| Compound | Theory | Remark | Result |
|---|---|---|---|
| a-(Al2O3)0.46(ZrO2)0.365(SiO2)0.175 | r2SCAN with HSE06's shift | a learned potential made the glass | calculated Tauc gap 5.55 eV; refractive index at 633 nm 1.797 |
| amorphous Ti41Al40Hf19 oxide | r2SCAN | a learned potential made the glass | static dielectric constant 16.9 |